Simulation summary

Crystal  Symmetry  System  Functional  Remark  Result
GaS  P63mc, No. 186  nanosheet, 3 layers thick  PBE+D3(BJ)  -  electron affinity χ 3.97 eV
Ga3As2Bi  Cm, No. 8  -  PBE  doubtful  Voigt–Reuss–Hill shear modulus 28.60 GPa; VRH-averaged elastic modulus E 72.14 GPa; VRH Poisson's ratio 0.261